## amorphous Al2O3 with 7.2 F atoms/nm², surface F atom (bonded to Al, and to Al of the adsorbate; 0.4 Å above the adsorbate-free surface's top heavy atom) beside intact adsorbed AlMe2Cl, coverage = 0.90/nm2
r²SCAN on r²SCAN+rVV10 geometries results
remark: one small patch, and a learned potential made the glass; the surface is metastable, as it has a lower form; a bond of the surface opens
net Bader charge of the fluorine atom in the ground state: -0.89 e
QTAIM charge of F in the presence of the core hole, including the hole's charge: -0.07 e